First-principles data

| formula | symmetry | functional | formation energy [eV/atom] | experiment |
|---|---|---|---|---|
| CsZr3Se6 | Cm | r2SCAN meta-GGA | -1.66 | - |
| 6H-SiC | P6_3mc, #186 | r2SCAN meta-GGA | -0.30 | formation enthalpy -65.2 kJ/mol (6H, 298 K) |
| CsTi6O6N3 | P-31m | r2SCAN meta-GGA | -2.65 | - |
| monoclinic Rb2NiTe2 | C2/m, #12 | r²SCAN+rVV10 | -0.79 | - |
| rhombohedral Th2BCl2 | R-3m, #166 | r²SCAN+rVV10 | -1.51 | - |
| cubic Ta2Co3Rh3 | Im-3m, #229 | r2SCAN meta-GGA | -0.34 | - |
| rhombohedral SnONH | R3m, #160 | r²SCAN+rVV10 | -0.81 | - |
| orthorhombic TiGe2O6 | Pbcn, #60 | r2SCAN meta-GGA | -2.29 | - |
| rhombohedral CaV2O6 | R-3, #148 | r2SCAN meta-GGA | -2.72 | CaV2O6 (C2/m): formation enthalpy -2335.5 kJ/mol (298 K) |
| triclinic Zr32N43 | P-1, #2 | r2SCAN meta-GGA | -1.75 | - |
| tetragonal PbF3 | P4_2/m, #84 | HSE06+D3 | -2.14 | - |
| monoclinic PbBi2O4 | C2, #5 | optB86b-vdW | -1.23 | - |
| Sr7AuTa32O88 | C2 | r2SCAN meta-GGA | -3.15 | - |
| monoclinic V2Te3 | C2/m, #12 | r²SCAN+rVV10 | -0.54 | - |
| tetragonal Bi2Mg8Te5 | I-4m2, #119 | r²SCAN+rVV10 | -0.78 | - |
| cubic LiRuGaSn | F-43m, #216 | r²SCAN+rVV10 | -0.24 | - |
| Ti11MoSn6 | P-31m | r2SCAN meta-GGA | -0.34 | - |
| tetragonal CsK2SiF7 | P4/mbm, #127 | r²SCAN+rVV10 | -3.38 | - |
| orthorhombic WTeS | Pnnm, #58 | r²SCAN+rVV10 | -0.49 | - |
| orthorhombic ordered Mg0.75Zn0.25O | Cmmm, #65 | HSE06 hybrid DFT | -2.46 | - |
| monoclinic Cs15NaPd8I16Cl32 | C2, #5 | HSEsol | -1.22 | - |
| K15NaZn8Ge8O31(O2) | P1 | r2SCAN meta-GGA | -1.84 | - |
| triclinic PbMg15Sb8N24 | P1, #1 | r²SCANh | -0.43 | - |
| BaLa2CdSe5 | I4/mcm | r²SCAN+rVV10 | -1.97 | - |